First-principles data

amorphous InGaZnO$_4$ generated with a cooling rate of 3 K/ps, Zn atom (bonded to 4 O; 2.43 Å from the defect) at interstitial H (charge -1; as H on metal; nearest metals Ga at 1.6 Å, Zn at 2.0 Å, Zn at 2.4 Å, Ga at 3.1 Å and Zn at 3.1 Å) by HSE06 on r2SCAN geometries (remark: such values missed their lab check; a learned potential made the glass; usually not the lowest form at this charge) => ⁶⁷Zn C_Q 21.8 MHz
amorphous indium gallium zinc oxide with an atomic ratio of In:Ga:Zn = 1:4:1, O atom (bonded to 4 Ga; 2.78 Å from the defect) at an O vacancy (charge 0; the missing O was bonded to 3 Ga; nearest metals Ga at 1.6 Å, Ga at 1.7 Å, Ga at 2.4 Å, Ga at 2.8 Å and Ga at 3.2 Å) by LAK on r2SCAN geometries (remark: such values missed their lab check; a learned potential made the glass) => electric quadrupole coupling constant C_Q of the O-17 nucleus -2.45 MHz
self-trapped-hole peroxide center with net charge +2 in amorphous In-Ga mixed oxide ([In]:[Ga] = 1:1), within a few Å of a VBM O site (initial bond lengths: O–Ga 1.87 Å, O–In 2.04 and 2.23 Å), E$_F$ = E$_{CBM}$, vs. defect-free film by DD-PBE0 (remark: a learned potential made the glass; not checked against measurements, and a related check on crystals missed; one site in one model) => E^f (q = +2) 3.12 eV
amorphous HfO$_2$ with 6.7 OH/nm², H2O adsorbed on a full inhibitor layer of benzenethiol (bound by PhSH + OH* → C6H5S* + H2O; 4.2 per nm²), 1.19 nm² periodic slab model by r2SCAN+rVV10 (remark: this method missed its lab check on layers' densities and losses; one patch of a glass that a learned potential made) => adsorption energy of the intact molecule, negative when bound -1.12 eV
alpha-Al2O3 [R-3c], Mg on Al's site, in its lowest form at each charge by DD-r2SCAN (remark: the supercell may bias an open shell's anisotropy; not checked against measurements) => rate of change of formation energy with (001) in-plane biaxial tensile strain at charge 0 -167 meV/%, strain derivative of the defect formation energy for uniaxial stress along [100] (tensile strain positive), charge state 0, minimum over defect orientations -77 meV/%, dE_f/dε for uniaxial stress ∥ [100] (ε > 0 in tension, q = 0, max. over orientations) -50 meV/%
non-crystalline In-Ga oxide of metal composition In:Ga = 2:1, H atom (neighbours In at 1.83 Å (which has 4 O), In at 1.98 Å (5 O); nearest O at 2.64 and 2.66 Å) at an O vacancy holding one H (charge +1; as H on metal; the missing O was bonded to 2 In and 1 Ga; nearest metals Ga at 1.9 Å, In at 2.0 Å, In at 2.1 Å, Ga at 3.4 Å and In at 3.6 Å) by DFT (r2SCAN) (remark: such values missed their lab check, which had only other elements; a learned potential made the glass) => nuclear quadrupole coupling constant C_Q of ²H 0.072 MHz, EFG asymmetry parameter η 0.12
bare Ru(0001) versus amorphous HfO2 with 6.7 OH per nm², initial uptake of HfCl4 after the inhibitor benzaldehyde (100 Pa; a layer with a one-molecule gap in each cell wherever it stays), precursor at 10 Pa by transition-state theory on r2SCAN+rVV10 (no better than guessing on published processes) (remark: this method missed its lab check on sticking probabilities; first steps on ideal surfaces, not a film's selectivity; one patch of a glass that a learned potential made; the limits are for a further step that takes 1 s or no time; this approach missed its lab check on selectivity; uptake on HfO2 may be too high; uptake on Ru(0001) may be too high) => lower limit of log10 r$_{uptake}$(Ru(0001)) − log10 r$_{uptake}$(HfO$_2$) at 350 °C -3.2, upper end of the range of log10(rate on Ru(0001) / rate on HfO$_2$) for uptake at 350 °C -0.1
α-cristobalite SiO$_2$(101) slab bearing 4.9 single silanols (≡Si-OH) per square nanometer of surface, band of the rock of CH3 bonded to N (mixed with the rock of CH3 bonded to C; rock of CH2 bonded to C and N; the higher in wavenumber of 2 such; 3 modes per cell) at the reacting site after the step O-H* + Hf(NEtMe)4 → O-Hf(NEtMe)3* + HNEtMe, slab model with a cell area of 1.6 nm² by r2SCAN+rVV10 (remark: such values missed their lab check in r2SCAN+rVV10; the product may have lower forms) => harmonic band position averaged over modes with intensities as weights 1242 1/cm, harmonic wavenumber after deuteration (H → D) 1118 1/cm